First-principles data

1. monoclinic hafnia, Mo on the Hf site (MoHf), net charge -2, spin quantum number 1, approx. C1 local symmetry: DD-PBE0 on HSE06 geometries (remark: this charge is never the stable one) total net spin on hafnium atoms -0.07 electrons, total net spin on molybdenum atoms 1.78 electrons, total net spin on oxygen atoms 0.29 electrons
2. amorphous InGaZnO4 (cooled at 3 K/ps), O atom (bonded to 2 Ga and 1 Zn; 2.88 Å from the defect) at interstitial H (charge +1; as a hydroxyl; nearest metals Ga at 2.3 Å, Ga at 2.7 Å, In at 2.8 Å, Zn at 2.9 Å and In at 3.0 Å): DFT (r2SCAN) (remark: not checked against measurements; a learned potential made the glass; includes a lasting rearrangement of the glass; without the cell's charged background, about 0.2 eV higher per unit of positive charge; with the core hole its sign may differ) initial-state O 1s core-level binding energy shift relative to the O average in the defect-free film 0.10 eV, O 1s binding energy shift in the initial-state approximation, relative to the same atom without the defect -0.29 eV
3. 4H-silicon carbide (space group #186), Cd on the Si site (CdSi), 4H host, defect with net charge -2 on the hexagonal silicon lattice site: HSE06 (partly with r2SCAN force constants) + T-matrix (remark: not checked against measurements; the defect's scattering is probably a little low; a weak resonance can come from the cell's size; from a small supercell, whose images affect the defect strongly) ν_res for phonon scattering 4.1 THz
4. cubic scandia, complex of Mg on the Sc site and N on the O site (MgSc–NO), charge +2, C1 symmetry, atom: the defect's N, with 1 O, 1 Mg and 2 Sc as neighbours: DFT (r2SCAN) Einstein frequency along the stiffest axis (all other atoms fixed) 1039 cm^-1, Einstein wavenumber along the intermediate principal axis (all other atoms fixed) 317 cm^-1, single-atom vibrational frequency in the softest direction with all other atoms frozen 212 cm^-1
5. NH-decorated oxygen vacancy close to the a-SiO2/a-InGaZnO4 interface in model 2, 3.2 Å from interface 1 on the amorphous InGaZnO4 side: hybrid DFT (HSE06) (remark: one site in one model; a metastable level; the passivant doesn't stay bonded at the defect; includes a wider rearrangement of the stack; this method missed its lab check) (+2/+1) charge transition level above the VBM of amorphous InGaZnO4 1.28 eV
6. gaseous AsH2(NCO), name: (isocyanato)arsine: ωB97X-D3(BJ) zero point energy (ZPE) 0.805 eV, harmonic frequency of the softest vibrational mode 40 cm^-1, maximum harmonic vibrational wavenumber 2347 cm^-1
7. pseudomorphic Al on TiN(111), with a full layer of O in the places of the next N, 3 monolayers: r2SCAN+rVV10 (remark: an idealized termination) surface work function 4.42 eV, shortest bond from the contact layer to a substrate O atom 1.84 Å, Bader atomic charge averaged over the first layer 0.47 e, top-layer spin magnetic moment per atom (Hirshfeld, absolute value) 0.00 μ_B
8. Ru(0001) with a quarter monolayer of atomic oxygen adsorbed at hcp hollows in a (2×2) arrangement, C atom (bonded to H, 2 C and Mg, and to Ru of the surface) of intact adsorbed MgCp2, adsorbate coverage of 0.99 per nm²: RPBE ΔSCF on r2SCAN+rVV10 geometries (remark: not checked against measurements; partly dissociated, with a bond stretched by over 18%) core-level C 1s binding-energy shift (relative to C bonded to H, 2 C and Mg in gaseous MgCp2, after adding the adsorbate-free surface's work function) -0.97 eV
9. ordered Hf0.5Zr0.5O2 (space group #2), interstitial Cu atom (Cu_{i}), atomically ordered alloy, each species in equilibrium with its pure elemental phase: hybrid DFT (HSE06) (remark: a lower state may be missing; not checked against measurements) defect formation energy E^f for a mid-gap Fermi level 2.22 eV, most stable charge state with the Fermi level at midgap 1 e, formation energy in the +3 charge state with the Fermi level at the valence band maximum -3.66 eV, formation energy in the +2 charge state with the Fermi level at the valence band maximum -2.94 eV, formation energy in the +1 charge state with the Fermi level at the valence band maximum -0.51 eV, formation energy in the -1 charge state with the Fermi level at the valence band maximum 8.97 eV
10. Σ3 (552)/(112)[1-10] asymmetric tilt grain boundary in CsCl-type RuAl: LDA + Landauer transport (remark: the same calculation in r2SCAN missed its lab check on pure metals' clean boundaries; its magnetic state is unsure) specific resistance 1.51 fΩ m², average reflection probability R for electrons incident from the (552) grain 67.5 %, average reflection probability R for electrons incident from the (112) grain 67.3 %, Landauer conductance divided by cross-sectional area 0.4472 ×10¹⁵ S/m²
11. RuCp2 adsorbed on bare θ-TaN(0001), ending in Ta, adsorbed without dissociation, 1.12/nm²: rev-vdW-DF2 (remark: partly dissociated, with a bond stretched by over 18%; the surface is metastable, as it has a lower form) shortest bond from adsorbate Ru to surface Ta 2.61 Å
12. hydroxylated α-Al2O3(0001), with 15.3 bridging OH per nm², O atom (bonded to C and Hf; accepting an H bond from O; one of 3 alike) of intact adsorbed Hf(OMe)4, coverage 0.73 per nm²: PBEsol ΔSCF on r2SCAN+rVV10 geometries (remark: its lab check passed, but had no case like this) EB(O 1s) (adsorbate-free surface E_vac = 0, calibrated to one experimental line) 535.22 eV, XPS chemical shift of O 1s from the substrate component 0.88 eV